Calculations on the gas-phase protolysis TaH3Cp2 + HCOOH → TaH3(HCOO)Cp + CpH with r²SCAN-D4//ωB97X-D3(BJ) (remark: the same calculation in ωB97M-V missed its lab check on activation energies; part of the path wasn't followed, so the barrier may be higher) yield a ΔH‡ (298 K, singlet path, vs. separated reactants) of 125.3 kJ mol⁻¹.

With BEEF-vdW on rev-vdW-DF2 geometries, we obtain for an ordered monolayer of the sulfonic acid C6H6O3S (R-SO3H → RSO3* + ½ H2, R = phenyl) on bare Au(111) substrate (Γ = 3.43 molecules nm⁻², 1/cell) (remark: this kind of calculation missed its lab check; such changes were mostly too negative; without the herringbone reconstruction) a work function shift ΔΦ on coating of -1.21 eV.